Calculated properties

compound  case  theory  remark  result
beta-Ga$_2$O$_3$  interstitial Ni atom (Ni$_{\mathrm{i}}$), charge state +2, 2 unpaired electrons, free-carrier scattering neglected, defect concentration 1 × 10²⁰ cm⁻³  PBEsol (partly with r2SCAN force constants) + T-matrix and Boltzmann transport  the same calculation in r2SCAN missed its lab check on dopants that give free carriers; the defect's scattering is probably a little low; leaves out scattering by the defect's spin or reorientation; the longest shear waves are probably too slow  mode-averaged phonon-defect scattering rate at 1 THz with only the interatomic force constants (IFCs) perturbed 0.91 ns⁻¹
4H-SiC  Rh replacing C (RhC), polytype 4H, site C(k), defect charge -1, Rh off-site after relaxation, defect density 1e20 cm^-3, scattering by free carriers excluded  PBEsol (partly with r2SCAN force constants) + T-matrix and Boltzmann transport  the same calculation in r2SCAN missed its lab check on dopants that give free carriers; the defect's scattering is probably a little low; from a small supercell, whose images affect the defect strongly  mode-averaged phonon-defect scattering rate at 2 THz with only the interatomic force constants (IFCs) perturbed 0.26 ns⁻¹; mode-averaged phonon-defect scattering rate at 3 THz with only the interatomic force constants (IFCs) perturbed 1.5 ns⁻¹; mode-averaged phonon-defect scattering rate at 4 THz with only the interatomic force constants (IFCs) perturbed 6.0 ns⁻¹; mode-averaged phonon-defect scattering rate at 6 THz with only the interatomic force constants (IFCs) perturbed 65 ns⁻¹; mode-averaged phonon-defect scattering rate at 8 THz with only the interatomic force constants (IFCs) perturbed 130 ns⁻¹; mode-averaged phonon-defect scattering rate at 12 THz with only the interatomic force constants (IFCs) perturbed 110 ns⁻¹
wurtzite ZnO  interstitial B atom (B$_{\mathrm{i}}$), 1E20 defects/cc, defect charge +3, free-carrier scattering off  HSE06 (partly with r2SCAN force constants) + T-matrix and Boltzmann transport  the same calculation in r2SCAN missed its lab check on dopants that give free carriers; the defect's scattering is probably a little low; rough, as an atom is too loosely held to be harmonic  mode-averaged phonon-defect scattering rate at 1.5 THz with only the interatomic force constants (IFCs) perturbed 84 ns⁻¹; mode-averaged phonon-defect scattering rate at 2 THz with only the interatomic force constants (IFCs) perturbed 110 ns⁻¹; mode-averaged phonon-defect scattering rate at 3 THz with only the interatomic force constants (IFCs) perturbed 140 ns⁻¹; mode-averaged phonon-defect scattering rate at 4 THz with only the interatomic force constants (IFCs) perturbed 150 ns⁻¹